First-principles data

La₂Pd₃AlSi₄ in P-4m2, Si_Pd⁰ center (5-fold site), 30-atom host supercell | HSE06 | density of states within about 0.4 eV of the Fermi energy: 0.250 states/eV per atom
CaYS₂ in P6₃/mmc | r²SCAN+D3(BJ)-ATM | ΔHf: -2.40 eV atom⁻¹
Mn₃Cu₄Ge₂, (10-10) film, thickness: approx. 12 Å, indexing: ordered cell, substitution: Au for outermost Cu | r2SCAN | calculated E_gap: 0.00 eV
In₂Ga₄AlSb₇ in Imm2, Sb_In⁰ center, 28-atom host supercell, chemical potentials taken from the elemental phases | HSE06 (remark: doubtful: it includes the strain energy of another functional's geometry) | formation enthalpy: 1.84 eV
MgAl₁₀O₁₆ in R3m, Mg_Al⁰ center (site 3 of 6), 27-atom host supercell, chemical potentials taken from the elemental phases | MACE-MPA-0 (machine-learned potential) | formation enthalpy: 1.77 eV
Sn4S4Se3Te in Pm, neutral S vacancy (site 4 of 4), 24-atom cell, from the pure elements | r²SCAN+D3(BJ) | formation enthalpy: 1.93 eV
Pd2In in Pnma, (010) surface, 6.3 Å film | r²SCAN+SOC | surface energy: 1.33 J m⁻²
Sc3HfCu2 in P4mm | SevenNet-l3i5 (machine-learned potential) | ΔHf: -0.18 eV atom⁻¹
rutile germanium oxide in P4₂/mnm, Mo_Ge center, on 1 of 16 sublattice sites | PBEsol (remark: doubtful: differences from other cells or methods may come from unequal k-meshes, smearings or other settings) | maximum atom-resolved spin moment: 1.084 μ_B
NbIr₂(101) in I4₁/amd, 7.7 Å thick | N12 | work function: 4.05 eV
ordered YP₀.₈Sb₀.₂ in R-3m | PET-OMat-S (machine-learned potential) (remark: without LO-TO splitting) | highest Γ-point phonon frequency: 297 1/cm
NbSe₂IBr in P-1, sheet, 1-layer slab | HSE12s | calculated E_gap: 1.97 eV
Ba2Mg3In4Al in P-4m2, Pb substituting for In (site 3 of 3), 1 in 16 | PBEsol | density of states within about 0.4 eV of the Fermi energy: 0.428 states/eV per atom
BaSnO3 in R-3, (11-20) surface, 11.4 Å film | r²SCAN+D3(BJ) | E_vac − E_VBM: 5.83 eV [lab value: BaSnO3 (Pm-3m): ionisation energy = 7.01 eV]
Rb₂CdF₂Cl₂, (100) film, ~9 Å thick, indexed on the ordered crystal's axes | HSE12s | electron affinity χ: 1.75 eV
Sc₂In₂GaN₅(010) in Immm, 6.8 Å thick | r²SCAN+rVV10 | E_vac − E_VBM: 4.28 eV
YPt₅As in P4/mmm | r2SCAN | density of states within about 0.4 eV of the Fermi energy: 0.251 states/eV per atom
AgZnGa in P3m1, Ge_Ga center, on 1 of 9 sublattice sites | TM (remark: doubtful) | density of states within about 0.4 eV of the Fermi energy: 0.344 states/eV per atom
Mg₇NiO₈ in P4/mmm, V_Mg⁰ center (site 1 of 4), 32-atom host supercell | r2SCAN | mean outward relaxation of the nearest neighbours around the defect: 0.110 Å | largest atomic shift in the host crystal: 0.151 Å
KAgReBr₅Cl in P1 | r2SCAN | magnetic moment: 0.33 Bohr magnetons per atom
CdAl₂Te₄ in P-42m, Ge_Al center, on 1 of 8 sublattice sites | HSE12s (remark: doubtful) | calculated largest energy gap near the Fermi level: 0.754 eV | total magnetic moment per cell: 1 μ_B
Ag₂HgGeS₂Se₂ in C2, Se_S⁰ center, 32-atom host supercell, chemical potentials taken from the elemental phases | MS0 (remark: doubtful: it includes the strain energy of another functional's geometry) | formation enthalpy: 0.05 eV
Nb₃S₄ in P6₃/m, Ni_Nb center, on 1 of 12 sublattice sites | HSE06 (remark: doubtful: it includes the strain energy of another functional's geometry) | energy of substitution: 2.23 eV
KMnSbI₆(11-20) in P312, 15.1 Å thick | LDA (remark: doubtful: it includes the strain energy of another functional's geometry) | surface energy: 0.20 J m⁻²